Computed values

Compound; Symmetry; System; Functional; Remark; Result
CaPd6Sn; P6_3/mmc; -; r²SCAN; -; formation energy -0.52 eV/atom
Sr5Ge3; I4/mcm; -; GGA-PBE; -; net magnetic moment 0.00 μB/atom
LiO4ScTi; P4_122; -; r²SCAN; -; net magnetic moment 0.00 μB/atom
F4O2RbTl3; Pmc2_1; -; r2SCAN+rVV10; -; net magnetic moment 0.00 μB/atom
Si: silicon with 2 N, 1 Si and 1 H added, in charge state +1, structure 419e4c; -; -; our DFT code (PBEsol); -; energy from the start -1.29 eV
La3O6Sc; Ia-3; -; NEVPT2; -; "energy of Cr³⁺'s ⁴T2 band 1.65 eV; energy of Cr³⁺'s ⁴T1(F) band 2.58 eV"
α-Cl2Mg; R-3m; -; r²SCAN; -; net magnetic moment 0.00 μB/atom
PTcZr; P-62m; -; GGA-PBEsol; -; calculated band gap 0.00 eV
CdGe2I6; P-31m; -; r2SCAN+D4; -; "density 5.16 g/cm³; energy above competing phases 4 meV/atom"
crystal of GeO2 with aluminum doping of 10^19 per cm³, thermally annealed at 750 °C following 800 °C growth at anion share 1 under hydrogen at 10^−1 bar; -; -; VASP (PBEsol with hybrid band edges); hydrogen from H2 or its compound with the anion, whichever gives it the lower chemical potential; acceptor level 0.313 eV
Al2Cu3Nd; Cmmm; -; r²SCAN; -; formation energy -0.42 eV/atom
Cu: the Cu(100) surface with 1 Cu, 1 O and 1 H added, structure 43f370; -; -; r²SCAN; -; energy from the start -0.31 eV
BCCuLa; P4/nmm; (001) surface; r²SCAN; -; work function 2.83 eV
AsBeNTh; P4/nmm; -; HSE06+D3; -; calculated band gap 1.06 eV
germanium–silicon containing 20% silicon and 10^17.8 aluminum atoms/cm³, annealed at 300 °C following growth at 600 °C in a hydrogen ambient of 10^−1 bar; -; -; our DFT code (r2SCAN); an upper limit; log10 of the compensating charge per cm³ 12
BaO4U; P2_1/c; (11-1) surface; r2SCAN+rVV10; -; ionization energy 5.76 eV
Cl3In2Na; Cmmm; (111) surface; r2SCAN+rVV10; -; ionization energy 4.50 eV
Al2NpPd5; I4/mmm; -; r²SCAN; -; formation energy -0.86 eV/atom
Zr2Ir6Pt7Al5; P4/mmm; -; r²SCAN; -; "density 15.95 g/cm³; energy above competing phases 36 meV/atom; cohesive energy 6.54 eV/atom; states at Fermi level 0.38 per eV per atom"
AcGaSi; Cmcm; -; r²SCAN; -; "density 7.34 g/cm³; energy above competing phases 15 meV/atom; cohesive energy 4.38 eV/atom; states at Fermi level 0.29 per eV per atom"
GeO4Rb4; C2/c; -; HSE; -; calculated band gap 4.13 eV
rock-salt LuS; Fm-3m; -; r2SCAN+rVV10; -; "density 9.02 g/cm³; energy above competing phases -35 meV/atom; cohesive energy 5.95 eV/atom; states at Fermi level 0.40 per eV per atom"
BCNi6; P2_1/m; -; r²SCAN; -; volume 9.1 Å³/atom
beryllium-doped GaAs (10^15.5 cm⁻³) codoped with oxygen (10^17.5 cm⁻³) and grown at T = 600 °C with anion share 0.8; -; -; VASP (PBEsol); -; "log10 of the holes per cm³ 16.41; log10 of the compensating charge per cm³ 15.13; supersaturation 1.13 eV"